Calculated properties

Crystal & Space group & Functional & Remark & Result \\
\hline
GdK3I6 & P21/c & a symmetry test for piezoelectricity & - & largest ratio of the squared effective piezoelectric coefficient e31,f to the absolute permittivity 0.0 GPa; d_h 0.0 pC/N; largest shear piezoelectric strain constant 0.0 pC/N; maximum thickness-shear electromechanical coupling coefficient k² 0.0 % \\
CdNdAsO & P4/nmm & HSE06 & 4f levels left out & calculated direct band gap 1.68 eV; calculated SOC-corrected band gap 1.58 eV \\